DFT results

formula, symmetry, functional, result
RbLaHgTe3, Cmcm, HSE06, calculated min. direct gap 1.75 eV; calculated energy gap including spin-orbit interaction 1.51 eV; calculated smallest same-k valence-to-conduction gap with SOC 1.51 eV
ZrIBr2, Ama2, HSE06, calculated min. direct gap 0.95 eV
Ba2SiS4 (barium thiosilicate), No. 40, HSE06, calculated min. direct gap 4.30 eV; calculated energy gap including spin-orbit interaction 4.09 eV
CrBa2O5, No. 12, HSE06, calculated min. direct gap 2.38 eV; calculated energy gap including spin-orbit interaction 2.35 eV
CrPb2KBr8, No. 10, HSE06, calculated min. direct gap 2.32 eV; calculated energy gap including spin-orbit interaction 2.22 eV
AgYS2, No. 113, HSE06, calculated min. direct gap 2.23 eV; calculated energy gap including spin-orbit interaction 2.22 eV
C16H13IN2O, No. 2, HSE06, calculated min. direct gap 4.11 eV; calculated energy gap including spin-orbit interaction 4.05 eV; calculated smallest same-k valence-to-conduction gap with SOC 4.08 eV
PuTl2BrCl4, No. 166, HSE06, calculated min. direct gap 2.90 eV
CrTi2V3P6O24, No. 1, HSE06, calculated min. direct gap 2.92 eV
AgScF4, P21/c, HSE06, calculated min. direct gap 4.38 eV; calculated energy gap including spin-orbit interaction 4.20 eV
InZnTlBr4, No. 11, HSE06, calculated min. direct gap 3.75 eV; calculated energy gap including spin-orbit interaction 3.42 eV; calculated smallest same-k valence-to-conduction gap with SOC 3.51 eV
ULi2K2S4, No. 12, HSE06, calculated min. direct gap 2.78 eV